Simulation summary

HSE06 on r2SCAN geometries gives a Ga atom (neighbours O at 1.85, 1.87 and 1.88 Å; H at 1.60 Å; nearest metal Ga at 3.06 Å; 1.6 Å from the defect) at an O vacancy holding one H (charge +1; as H on metal; the missing O was bonded to 1 In and 2 Ga; nearest metals Ga at 1.8 Å, Ga at 1.9 Å, In at 2.1 Å, Ga at 3.0 Å and Ga at 3.3 Å) in a-In-Ga-O (cation ratio In:Ga = 1:2) (remark: such values missed their lab check; a learned potential made the glass) a quadrupole coupling C_Q of ⁷¹Ga of 16.5 MHz and a field-gradient asymmetry η of 0.60. LAK on r2SCAN geometries gives a Ga atom (bonded to 5 O; 2.77 Å from the defect) at interstitial H (charge +1; as a hydroxyl; nearest metals Ga at 2.5 Å, Ga at 2.6 Å, In at 2.8 Å, Ga at 2.8 Å and In at 2.9 Å) in a-In-Ga-O (cation ratio In:Ga = 1:5) (remark: such values missed their lab check; a learned potential made the glass) a quadrupole coupling C_Q of ⁷¹Ga of 13.9 MHz. r2SCAN predicts that a Ga atom (bonded to 5 O at 1.86 to 2.06 Å) in a-Ga-Zn-O (cation ratio Ga:Zn = 5:1) (melt-quench model no. 7, without defects) (remark: such values missed their lab check; a learned potential made the glass) has a quadrupole coupling C_Q of ⁷¹Ga of -10.1 MHz and a field-gradient asymmetry η of 0.42. HSE06 on r2SCAN geometries gives a Ga atom (bonded to 4 O; 3.21 Å from the defect) at an O vacancy with one H 2.1 Å away (charge -1; as H on metal; the missing O was bonded to 3 Ga; the metals nearest to the vacant site are Ga at 1.4 Å, Ga at 1.6 Å, Ga at 2.2 Å, Ga at 3.2 Å and Ga at 3.6 Å) in amorphous Ga₂O₃ (a-Ga₂O₃) (remark: such values missed their lab check; a learned potential made the glass; metals trap two of the electrons) a quadrupole coupling C_Q of ⁷¹Ga of 11.7 MHz. HSE06 on r2SCAN geometries predicts that a Ga atom (bonded to 4 O; 3.96 Å from the defect) at an O vacancy holding one H (charge +1; as H on metal; the missing O was bonded to 2 Ga and 1 Zn; nearest metals Ga at 2.1 Å, Zn at 2.4 Å, Ga at 2.5 Å, Ga at 2.6 Å and Zn at 3.2 Å) in a-Ga-Zn-O (cation ratio Ga:Zn = 2:1) (remark: such values missed their lab check; a learned potential made the glass) has a quadrupole coupling C_Q of ⁷¹Ga of 9.6 MHz. HSE06 on r2SCAN geometries predicts that a Ga atom (bonded to 4 O; 3.81 Å from the defect) at an O vacancy holding one H (charge -1; as H on metal; the missing O was bonded to 1 In and 2 Ga; nearest metals Ga at 1.7 Å, In at 2.0 Å, Ga at 3.0 Å, Ga at 3.5 Å and Ga at 3.5 Å) in a-In-Ga-O (cation ratio In:Ga = 1:1) (remark: such values missed their lab check; a learned potential made the glass; it may ionize in a larger cell; metals trap two of the electrons, and in HSE06 such forms are almost never as stable as charge +1; includes a lasting rearrangement of the glass) has a quadrupole coupling C_Q of ⁷¹Ga of -23.5 MHz. r2SCAN predicts that a Ga atom (bonded to 4 O; 3.20 Å from the defect) at an O vacancy holding one H (charge +1; as H on metal; the missing O was bonded to 2 In, 1 Ga and 1 Zn; nearest metals Ga at 1.6 Å, Zn at 2.1 Å, In at 2.4 Å, In at 2.5 Å and Ga at 3.2 Å) in amorphous In-Ga-Zn oxide (In:Ga:Zn = 4:1:1) (remark: such values missed their lab check; a learned potential made the glass) has a quadrupole coupling C_Q of ⁷¹Ga of 17.4 MHz and a field-gradient asymmetry η of 0.19. r2SCAN predicts that a Ga atom (bonded to 4 O; 3.77 Å from the defect) at an O vacancy (charge 0; the missing O was bonded to 1 Ga and 3 Zn; nearest metals Zn at 1.2 Å, Ga at 1.4 Å, Zn at 3.0 Å, Zn at 3.2 Å and Ga at 3.2 Å) in amorphous indium gallium zinc oxide with an atomic ratio of In:Ga:Zn = 1:3:2 (remark: such values missed their lab check; a learned potential made the glass; includes a lasting rearrangement of the glass) has a quadrupole coupling C_Q of ⁷¹Ga of -17.3 MHz and a field-gradient asymmetry η of 0.26. LAK on r2SCAN geometries gives a Ga atom (bonded to 4 O; 3.72 Å from the defect) at an O vacancy (charge +2; the missing O was bonded to 2 In and 1 Zn; nearest metals Zn at 1.7 Å, In at 2.5 Å, In at 2.6 Å, In at 3.4 Å and In at 3.5 Å) in amorphous indium gallium zinc oxide with an atomic ratio of In:Ga:Zn = 10:1:1 (remark: such values missed their lab check; a learned potential made the glass) a quadrupole coupling C_Q of ⁷¹Ga of 13.9 MHz. HSE06 on r2SCAN geometries predicts that a Ga atom (bonded to 4 O; to 5 O without the defect; 3.64 Å from the defect) at an O vacancy (charge +2; the missing O was bonded to 4 In; nearest metals In at 2.1 Å, In at 2.2 Å, In at 2.4 Å, In at 2.7 Å and In at 3.2 Å) in a-In-Ga-O (cation ratio In:Ga = 2:1) (remark: such values missed their lab check; a learned potential made the glass) has a quadrupole coupling C_Q of ⁷¹Ga of 26.6 MHz. HSE06 on r2SCAN geometries predicts that a Ga atom (bonded to 4 O; 3.96 Å from the defect) at an O vacancy holding one H (charge +1; as H on metal; the missing O was bonded to 4 Zn; nearest metals Zn at 2.0 Å, Zn at 2.0 Å, Zn at 2.9 Å, Zn at 2.9 Å and Zn at 3.3 Å) in amorphous indium gallium zinc oxide with an atomic ratio of In:Ga:Zn = 1:3:6 (remark: such values missed their lab check; a learned potential made the glass; the sign means little, as η is near 1) has a quadrupole coupling C_Q of ⁷¹Ga of 10.2 MHz. LAK on r2SCAN geometries predicts that a Ga atom (bonded to 4 O and 1 H; to 4 O without the defect; 1.68 Å from the defect) at an O vacancy holding one H (charge +1; as H on metal; the missing O was bonded to 2 Ga and 1 Zn; nearest metals Zn at 1.6 Å, Ga at 1.7 Å, Ga at 3.1 Å, Ga at 3.1 Å and Ga at 3.3 Å) in amorphous indium gallium zinc oxide with an atomic ratio of In:Ga:Zn = 1:4:1 (remark: such values missed their lab check; a learned potential made the glass) has a quadrupole coupling C_Q of ⁷¹Ga of 11.4 MHz. LAK on r2SCAN geometries predicts that a Ga atom (bonded to 5 O; 3.77 Å from the defect) at an O vacancy with one H 2.8 Å away (charge -1; as H on metal; the missing O was bonded to 3 In; the metals nearest to the vacant site are In at 1.6 Å, In at 1.8 Å, In at 2.3 Å, In at 3.2 Å and Ga at 3.6 Å) in amorphous In-Ga-Zn oxide (In:Ga:Zn = 3:1:1) (remark: such values missed their lab check; a learned potential made the glass; it may ionize in a larger cell; metals trap two of the electrons, and in HSE06 such forms are almost never as stable as charge +1) has a quadrupole coupling C_Q of ⁷¹Ga of -25.2 MHz. LAK on r2SCAN geometries predicts that a Ga atom (with a share of the trapped electrons; neighbours O at 1.93, 2.03, 2.03 and 2.07 Å; nearest metal Ga at 2.60 Å; 1.21 Å from the defect) at an O vacancy with one H 3.7 Å away (charge -1; as H on metal; the missing O was bonded to 1 In, 1 Ga and 2 Zn; the metals nearest to the vacant site are Ga at 1.2 Å, Ga at 1.7 Å, Ga at 2.8 Å, Zn at 3.0 Å and In at 3.3 Å) in amorphous InGaZnO4 (cooled at 3 K/ps) (remark: such values missed their lab check; a learned potential made the glass; it may ionize in a larger cell; metals trap two of the electrons, and in HSE06 such forms are almost never as stable as charge +1; the sign means little, as η is near 1) has a quadrupole coupling C_Q of ⁷¹Ga of -13.8 MHz and a field-gradient asymmetry η of 0.82. LAK on r2SCAN geometries predicts that a Ga atom (neighbours O at 1.82, 1.83 and 1.86 Å; H at 1.63 Å; nearest metal Zn at 2.96 Å; 1.63 Å from the defect) at an O vacancy holding two H (charge 0; as two H on metals; the missing O was bonded to 1 In, 1 Ga and 1 Zn; nearest metals Ga at 1.7 Å, Zn at 2.1 Å, In at 2.2 Å, Zn at 3.4 Å and Ga at 3.5 Å) in amorphous indium gallium zinc oxide with an atomic ratio of In:Ga:Zn = 2:1:2 (remark: such values missed their lab check; a learned potential made the glass) has a quadrupole coupling C_Q of ⁷¹Ga of -9.7 MHz and a field-gradient asymmetry η of 0.67. r2SCAN predicts that a Ga atom (bonded to 4 O; 2.50 Å from the defect) at an O vacancy (charge 0; the missing O was bonded to 2 Ga and 1 Zn; nearest metals Zn at 1.5 Å, Ga at 1.6 Å, Ga at 2.5 Å, Zn at 3.0 Å and Ga at 3.3 Å) in a-Ga-Zn-O (cation ratio Ga:Zn = 1:1) (remark: such values missed their lab check; a learned potential made the glass) has a quadrupole coupling C_Q of ⁷¹Ga of 19.7 MHz and a field-gradient asymmetry η of 0.29. HSE06 on r2SCAN geometries predicts that a Ga atom (bonded to 4 O; 3.73 Å from the defect) at an O vacancy (charge +2; the missing O was bonded to 1 In and 2 Ga; nearest metals Ga at 1.9 Å, Ga at 2.1 Å, In at 2.1 Å, In at 3.3 Å and Ga at 3.5 Å) in amorphous indium gallium zinc oxide with an atomic ratio of In:Ga:Zn = 3:2:1 (remark: such values missed their lab check; a learned potential made the glass; includes a lasting rearrangement of the glass) has a quadrupole coupling C_Q of ⁷¹Ga of -35.1 MHz. r2SCAN gives a Ga atom (with a share of the trapped electrons; neighbours O at 1.85, 1.85 and 1.90 Å; nearest metal Zn at 2.53 Å; 2.56 Å from the defect) at interstitial H (charge -1; as a hydroxyl; nearest metals Zn at 2.3 Å, Zn at 2.4 Å, Zn at 2.6 Å, Ga at 2.6 Å and Zn at 2.6 Å) in a-Ga-Zn-O (cation ratio Ga:Zn = 1:5) (remark: such values missed their lab check; a learned potential made the glass; metals trap two of the electrons, and in HSE06 such forms are almost never as stable as charge +1; includes a lasting rearrangement of the glass) a quadrupole coupling C_Q of ⁷¹Ga of 8.8 MHz and a field-gradient asymmetry η of 0.68. r2SCAN predicts that a Ga atom (bonded to 4 O; to 5 O without the defect; 3.70 Å from the defect) at interstitial H (charge -1; as a hydroxyl; nearest metals Ga at 2.3 Å, Zn at 2.5 Å, Zn at 2.8 Å, Ga at 2.9 Å and In at 2.9 Å) in amorphous indium gallium zinc oxide with an atomic ratio of In:Ga:Zn = 2:3:1 (remark: such values missed their lab check; a learned potential made the glass; it may ionize in a larger cell; metals trap two of the electrons, and in HSE06 such forms are almost never as stable as charge +1) has a quadrupole coupling C_Q of ⁷¹Ga of -24.6 MHz and a field-gradient asymmetry η of 0.78. HSE06 on r2SCAN geometries gives a Ga atom (bonded to 4 O at 1.85 to 1.90 Å) in amorphous In-Ga oxide (In:Ga = 3:1) (defect-free, quenched sample 8) (remark: such values missed their lab check; a learned potential made the glass) a quadrupole coupling C_Q of ⁷¹Ga of 22.1 MHz. r2SCAN predicts that a Ga atom (bonded to 4 O; 3.67 Å from the defect) at an O vacancy holding two H (charge 0; as two H on metals; the missing O was bonded to 2 In and 2 Zn; nearest metals In at 2.0 Å, Zn at 2.1 Å, Zn at 2.2 Å, In at 2.9 Å and Ga at 3.1 Å) in amorphous In-Ga-Zn oxide (In:Ga:Zn = 1:1:4) (remark: such values missed their lab check; a learned potential made the glass) has a quadrupole coupling C_Q of ⁷¹Ga of -25.4 MHz and a field-gradient asymmetry η of 0.59. HSE06 on r2SCAN geometries predicts that a Ga atom (bonded to 4 O; 3.75 Å from the defect) at an O vacancy (charge 0; the missing O was bonded to 1 In and 2 Ga; nearest metals Ga at 1.6 Å, In at 1.9 Å, Ga at 2.4 Å, Zn at 2.8 Å and In at 3.6 Å) in amorphous In-Ga-Zn oxide (In:Ga:Zn = 1:2:1) (remark: such values missed their lab check; a learned potential made the glass) has a quadrupole coupling C_Q of ⁷¹Ga of 18.6 MHz.